First-principles data

Compound	Case	Method	Remark	Rh 3d5/2 core-level binding energy relative to EF (calibrated against one experimental peak) [eV]	XPS chemical shift of Rh 3d5/2 from the substrate component [eV]
bare Rh(111)	surface Rh atom (bonded to 9 Rh, and to S of the adsorbate; 0.1 Å above the adsorbate-free surface's top heavy atom) beside reacted H2S (split into S (on Rh) and 2 × H (on Rh)), coverage 1.01 per nm²	RPBE ΔSCF on r2SCAN+rVV10 geometries	other products may be lower	307.13	-0.09